* amorphous InGaZnO_x (In/Ga/Zn molar ratio 2/1/3), O atom (neighbours Ga at 1.82 Å (which has 4 O), Zn at 1.97 Å (4 O), In at 2.19 Å (5 O)), defect-free, quenched sample 4: LAK ΔSCF on r²SCAN geometries (remark: not checked against measurements; a learned potential made the glass) O 1s core-level binding energy shift relative to the O average in the defect-free film 0.04 eV